Simulation summary

| Formula | Symmetry | System | Functional | Bulk modulus [GPa] | lab value |
|---|---|---|---|---|---|
| MoNb2HfN4 | Cm | - | PET-MAD-S 1.6 (machine-learned potential) | 237 | - |
| dhcp Al | - | initial space group P63/mmc | SevenNet-l3i5 (machine-learned potential) | 75 | Al (Fm-3m): bulk modulus 70 GPa |
| Cd2Mg2TeSe3 | R3m | - | PET-OMat-S (machine-learned potential) | 41 | - |
| Sn3Ag | Pm-3m | - | PET-MAD-S 1.6 (machine-learned potential) | 53 | - |